Computed values

## SiB5C (Cm, #8)
diffusion Monte Carlo on cohesion (with LDA's fixed nodes) results
cohesive energy by diffusion Monte Carlo: 6.05 eV per atom